Computed values

With r2SCAN+rVV10, we obtain for C14H16F2N2O3 in P-1 a mean Bader charge (C) of 0.47 e, a mean Bader charge (H) of 0.06 e, a mean Bader charge (O) of -1.21 e, a mean Bader charge (N) of -1.27 e and a mean Bader charge (F) of -0.69 e.